Within DFT-PBEsol, Ta diffusing interstitially in monoclinic hafnium zirconate (HfZrO4) (#7) (an ordered alloy, path: the lowest for long-range travel along one line, charge +2) (remark: a rival form or path lies close; the supercell may bias an open shell's anisotropy; not checked against measurements) is found to have a minimum eigenvalue of ΔPij = Pij(saddle) − ⟨Pij(ground state)⟩, averaged over orientations, P being the elastic dipole tensor (positive for expansion) of -7.2 eV, a second-largest eigenvalue of the migration dipole tensor P_sad − ⟨Pgs⟩, ground state averaged over its orientations, positive sign for dilation of 0.7 eV and a ΔP_max, largest principal elastic dipole of the transition state after subtracting the orientation-averaged ground-state dipole (positive for dilatation of the crystal) of 18.4 eV.
Pt migration by the interstitial mechanism in bixbyite In2O3 (Ia-3) (path: the lowest for long-range travel, charge +2) was studied in DFT-PBEsol (remark: depends on the cell's size; not checked against measurements), where its minimum eigenvalue of ΔPij = Pij(saddle) − ⟨Pij(ground state)⟩, averaged over orientations, P being the elastic dipole tensor (positive for expansion) equals -1.4 eV, its second-largest eigenvalue of the migration dipole tensor P_sad − ⟨Pgs⟩, ground state averaged over its orientations, positive sign for dilation equals 10.5 eV and its ΔP_max, largest principal elastic dipole of the transition state after subtracting the orientation-averaged ground-state dipole (positive for dilatation of the crystal) equals 13.7 eV.
Within DFT-PBEsol, migration of the Ga_Co–V_Co pair in fluorite-type cobalt disilicide (#225) (path: the lowest for long-range travel) (remark: not checked against measurements) is found to have a minimum eigenvalue of ΔPij = Pij(saddle) − ⟨Pij(ground state)⟩, averaged over orientations, P being the elastic dipole tensor (positive for expansion) of 4.2 eV, a second-largest eigenvalue of the migration dipole tensor P_sad − ⟨Pgs⟩, ground state averaged over its orientations, positive sign for dilation of 9.8 eV and a ΔP_max, largest principal elastic dipole of the transition state after subtracting the orientation-averaged ground-state dipole (positive for dilatation of the crystal) of 11.1 eV.
As migration by the interstitial mechanism in 4H-SiC (P63mc) (path: the lowest for long-range travel within one plane, charge +1) was studied in DFT-PBEsol (remark: a change of spin could lower the barrier; a rival form or path lies close; the supercell may bias an open shell's anisotropy; not checked against measurements), where its minimum eigenvalue of ΔPij = Pij(saddle) − ⟨Pij(ground state)⟩, averaged over orientations, P being the elastic dipole tensor (positive for expansion) equals -18.5 eV, its second-largest eigenvalue of the migration dipole tensor P_sad − ⟨Pgs⟩, ground state averaged over its orientations, positive sign for dilation equals -3.7 eV and its ΔP_max, largest principal elastic dipole of the transition state after subtracting the orientation-averaged ground-state dipole (positive for dilatation of the crystal) equals -2.4 eV.
Within DFT-r2SCAN, migration of the Al_Ga–V_Ga pair in monoclinic gallium sesquioxide (path: the lowest for long-range travel along one line, charge -3) (remark: depends on the cell's size; a rival form or path lies close; not checked against measurements) is found to have a minimum eigenvalue of ΔPij = Pij(saddle) − ⟨Pij(ground state)⟩, averaged over orientations, P being the elastic dipole tensor (positive for expansion) of -1.8 eV, a second-largest eigenvalue of the migration dipole tensor P_sad − ⟨Pgs⟩, ground state averaged over its orientations, positive sign for dilation of 12.0 eV and a ΔP_max, largest principal elastic dipole of the transition state after subtracting the orientation-averaged ground-state dipole (positive for dilatation of the crystal) of 14.0 eV.
Within DFT-r2SCAN, migration of the Sb_As–V_As pair in CuAu-I ordered GaInAs2 (#115) (an ordered alloy, path: the lowest for long-range travel, charge +1) (remark: a rival form or path lies close; not checked against measurements) is found to have a minimum eigenvalue of ΔPij = Pij(saddle) − ⟨Pij(ground state)⟩, averaged over orientations, P being the elastic dipole tensor (positive for expansion) of -6.8 eV, a second-largest eigenvalue of the migration dipole tensor P_sad − ⟨Pgs⟩, ground state averaged over its orientations, positive sign for dilation of 2.1 eV and a ΔP_max, largest principal elastic dipole of the transition state after subtracting the orientation-averaged ground-state dipole (positive for dilatation of the crystal) of 5.3 eV.
O diffusing interstitially in wurtzite aluminium nitride (#186) (path: the lowest for long-range travel, charge 0) was studied in DFT-HSE06 (remark: not checked against measurements), where its minimum eigenvalue of ΔPij = Pij(saddle) − ⟨Pij(ground state)⟩, averaged over orientations, P being the elastic dipole tensor (positive for expansion) equals -7.4 eV, its second-largest eigenvalue of the migration dipole tensor P_sad − ⟨Pgs⟩, ground state averaged over its orientations, positive sign for dilation equals 2.0 eV and its ΔP_max, largest principal elastic dipole of the transition state after subtracting the orientation-averaged ground-state dipole (positive for dilatation of the crystal) equals 7.6 eV.
Within DFT-r2SCAN, S diffusing interstitially in orthorhombic hafnium(IV) oxide (HfO2) (#29) (path: the lowest for long-range travel along one line, charge +2) (remark: a rival form or path lies close; not checked against measurements) is found to have a minimum eigenvalue of ΔPij = Pij(saddle) − ⟨Pij(ground state)⟩, averaged over orientations, P being the elastic dipole tensor (positive for expansion) of -5.5 eV, a second-largest eigenvalue of the migration dipole tensor P_sad − ⟨Pgs⟩, ground state averaged over its orientations, positive sign for dilation of 2.4 eV and a ΔP_max, largest principal elastic dipole of the transition state after subtracting the orientation-averaged ground-state dipole (positive for dilatation of the crystal) of 19.6 eV.
Within RPBE, V migration by the vacancy mechanism in Rh (Fm-3m) (path: the lowest for long-range travel, on Rh's site, paired with a vacancy of Rh) (remark: a rival form or path lies close; the same calculation in PBEsol missed its lab check) is found to have a minimum eigenvalue of ΔPij = Pij(saddle) − ⟨Pij(ground state)⟩, averaged over orientations, P being the elastic dipole tensor (positive for expansion) of 1.3 eV, a second-largest eigenvalue of the migration dipole tensor P_sad − ⟨Pgs⟩, ground state averaged over its orientations, positive sign for dilation of 1.4 eV and a ΔP_max, largest principal elastic dipole of the transition state after subtracting the orientation-averaged ground-state dipole (positive for dilatation of the crystal) of 10.6 eV.
Within DFT-r2SCAN, Ta diffusing interstitially in zinc-blende SiGe (#216) (an ordered alloy, path: the lowest for long-range travel, charge +1) (remark: not checked against measurements) is found to have a minimum eigenvalue of ΔPij = Pij(saddle) − ⟨Pij(ground state)⟩, averaged over orientations, P being the elastic dipole tensor (positive for expansion) of 4.2 eV, a second-largest eigenvalue of the migration dipole tensor P_sad − ⟨Pgs⟩, ground state averaged over its orientations, positive sign for dilation of 4.7 eV and a ΔP_max, largest principal elastic dipole of the transition state after subtracting the orientation-averaged ground-state dipole (positive for dilatation of the crystal) of 14.0 eV.
Be diffusing interstitially in monoclinic zirconium(IV) oxide (path: the lowest for long-range travel along one line, charge +2) was studied in DFT-r2SCAN (remark: not checked against measurements), where its minimum eigenvalue of ΔPij = Pij(saddle) − ⟨Pij(ground state)⟩, averaged over orientations, P being the elastic dipole tensor (positive for expansion) equals -4.9 eV, its second-largest eigenvalue of the migration dipole tensor P_sad − ⟨Pgs⟩, ground state averaged over its orientations, positive sign for dilation equals 3.6 eV and its ΔP_max, largest principal elastic dipole of the transition state after subtracting the orientation-averaged ground-state dipole (positive for dilatation of the crystal) equals 9.9 eV.
Within DFT-r2SCAN, migration of the Ta_Al–V_Al pair in fcc aluminium (path: the lowest for long-range travel) (remark: the same calculation in PBEsol missed its lab check) is found to have a minimum eigenvalue of ΔPij = Pij(saddle) − ⟨Pij(ground state)⟩, averaged over orientations, P being the elastic dipole tensor (positive for expansion) of -5.2 eV, a second-largest eigenvalue of the migration dipole tensor P_sad − ⟨Pgs⟩, ground state averaged over its orientations, positive sign for dilation of -2.2 eV and a ΔP_max, largest principal elastic dipole of the transition state after subtracting the orientation-averaged ground-state dipole (positive for dilatation of the crystal) of 6.8 eV.
S diffusing interstitially in monoclinic indium gallium zinc oxide (InGaZnO4) (#10) (with its cations ordered, path: the lowest for long-range travel along one line, charge +2) was studied in DFT-PBEsol (remark: a rival form or path lies close; not checked against measurements), where its minimum eigenvalue of ΔPij = Pij(saddle) − ⟨Pij(ground state)⟩, averaged over orientations, P being the elastic dipole tensor (positive for expansion) equals -3.0 eV, its second-largest eigenvalue of the migration dipole tensor P_sad − ⟨Pgs⟩, ground state averaged over its orientations, positive sign for dilation equals 1.2 eV and its ΔP_max, largest principal elastic dipole of the transition state after subtracting the orientation-averaged ground-state dipole (positive for dilatation of the crystal) equals 7.1 eV.
Within DFT-HSE06, Pt diffusing interstitially in α-germanium (path: the lowest for long-range travel, charge 0) (remark: the same calculation in r2SCAN missed its lab check) is found to have a minimum eigenvalue of ΔPij = Pij(saddle) − ⟨Pij(ground state)⟩, averaged over orientations, P being the elastic dipole tensor (positive for expansion) of -3.6 eV, a second-largest eigenvalue of the migration dipole tensor P_sad − ⟨Pgs⟩, ground state averaged over its orientations, positive sign for dilation of -1.0 eV and a ΔP_max, largest principal elastic dipole of the transition state after subtracting the orientation-averaged ground-state dipole (positive for dilatation of the crystal) of 1.2 eV.
Migration of the Mo_Cu–V_Cu pair in fcc copper (path: the lowest for long-range travel) was studied in DFT-PBEsol (remark: a rival form or path lies close; this method missed its lab check), where its minimum eigenvalue of ΔPij = Pij(saddle) − ⟨Pij(ground state)⟩, averaged over orientations, P being the elastic dipole tensor (positive for expansion) equals -6.7 eV, its second-largest eigenvalue of the migration dipole tensor P_sad − ⟨Pgs⟩, ground state averaged over its orientations, positive sign for dilation equals -0.5 eV and its ΔP_max, largest principal elastic dipole of the transition state after subtracting the orientation-averaged ground-state dipole (positive for dilatation of the crystal) equals 4.6 eV.
Cl diffusing interstitially in corundum (aluminum(III) oxide) (path: the lowest for long-range travel, charge +1) was studied in DFT-PBEsol (remark: a rival form or path lies close; not checked against measurements), where its minimum eigenvalue of ΔPij = Pij(saddle) − ⟨Pij(ground state)⟩, averaged over orientations, P being the elastic dipole tensor (positive for expansion) equals -15.6 eV, its second-largest eigenvalue of the migration dipole tensor P_sad − ⟨Pgs⟩, ground state averaged over its orientations, positive sign for dilation equals -2.6 eV and its ΔP_max, largest principal elastic dipole of the transition state after subtracting the orientation-averaged ground-state dipole (positive for dilatation of the crystal) equals 11.3 eV.